Calculated properties

According to r2SCAN+U, CoWO3(BO3) in P1 has a density of 6.42 g/cm3.